Computed values

Task: estimate the DFT-PBEsol result for a Ni substitutional on Ir (next to 12 Ir) in IrRu in P-6m2 (25% Ni-doped) (remark: doubtful: the average over energy may be far from the value at the Fermi level itself, and can even change the other way).
Answer: density of states within about 0.4 eV of the Fermi level 0.984 states/eV per atom

Q: What does DFT-PBEsol give for a neutral Pd monovacancy (site 1 of 4) in Pd9TaMg2 in P4/mmm (cell size N_atoms = 24)?
A: The density of states within about 0.4 eV of the Fermi level is 0.718 states/eV per atom.

Task: estimate the HSEsol result for BiSn2Pt9 in P4/mmm.
Answer: density of states within about 0.4 eV of the Fermi level 0.307 states/eV per atom

Task: estimate the HSEsol result for Ge substituting for Si (site 3 of 3) in Ti3MoSi4 in Cmc21 (12.5% Ge).
Answer: density of states within about 0.4 eV of the Fermi level 0.434 states/eV per atom

Q: What does SOGGA give for CuNbHfSi2 in C2/m?
A: The density of states within about 0.4 eV of the Fermi level is 0.292 states/eV per atom.

Q: What does r²SCAN+SOC give for a neutral H interstitial in Pt7Cu5 in Pmm2 (36-atom cell)?
A: The density of states within about 0.4 eV of the Fermi level is 0.668 states/eV per atom.

Task: estimate the DFT-PBEsol result for a Ni substitutional on Fe in Fe4HfMg in F-43m (substituted fraction x = 1/16).
Answer: density of states within about 0.4 eV of the Fermi level 0.860 states/eV per atom, spin polarisation near the Fermi level -7.55 %, net spin moment of the cell 22.86 μB and largest spin moment on one atom 1.670 μB

Task: estimate the DFT-HSE06 result for an Al substitutional on Ga (11-fold site) in Ga6Pd4Ca in P-6m2 (5.56% Al-doped).
Answer: density of states within about 0.4 eV of the Fermi level 0.296 states/eV per atom

Q: What does DFT-HSE06 give for a Si substitutional on Ge (next to 4 Ni, 1 Pd and 4 Pt) in Ni2PtPdGe2 in P4mm (substituted fraction x = 1/8)?
A: The density of states within about 0.4 eV of the Fermi level is 0.147 states/eV per atom.

Task: estimate the DFT-PBEsol result for a Mn substitutional on Ni (5-fold site) in ZnNi3La2Si4 in C222 (substituted fraction x = 1/9).
Answer: density of states within about 0.4 eV of the Fermi level 0.493 states/eV per atom, spin polarisation near the Fermi level -9.54 %, net spin moment of the cell 2.567 μB and largest spin moment on one atom 2.376 μB

Q: What does DFT-PBEsol give for Cu6Ni2Ru5Co in Amm2?
A: The density of states within about 0.4 eV of the Fermi level is 1.003 states/eV per atom and the energy of mixing from Co3NiCu3 and Ru3NiCu3 in the I4mm structure is 9.138 meV/atom.

Task: estimate the DFT-HSE06 result for a neutral Sc monovacancy in Fe4ScSi2 in P42/mnm (cell size N_atoms = 28).
Answer: density of states within about 0.4 eV of the Fermi level 0.432 states/eV per atom, spin polarisation near the Fermi level -14.45 %, net spin moment of the cell 39.25 μB and largest spin moment on one atom 2.803 μB